First-principles data

revPBE+D3(BJ) run on rock salt LiCl, at 3 GPa finished: electron band mass = 0.43 m0
GGA-PBEsol run on tetragonal BaO2 (I4/mmm), -1.5% uniaxial strain along [110] finished: electron band mass = 0.54 m0
GGA-PBEsol run on hexagonal InScO3 (P6_3/mmc), +1.5% biaxial strain in the (0001) plane, other dimensions held finished: electron band mass = 0.29 m0
GGA-PBEsol run on orthorhombic CuGaCl4 (Cmmm), at 6 GPa (remark: doubtful) finished: electron band mass = 0.33 m0
r²SCAN run on monoclinic CuCrO2 (C2/m) finished: electron band mass = 0.87 m0
GFN1-xTB (tight binding) run on rhombohedral TiSi6C7 (R3m), -1.5% uniaxial strain along [0001] finished: electron band mass = 1.60 m0
GLLB-SC run on tetragonal Ga6P5As (P-4m2), +0.5% uniaxial strain along [100] finished: electron band mass = 0.32 m0
GGA-PBEsol run on Sr2MgGe2O7 melilite finished: electron band mass = 0.40 m0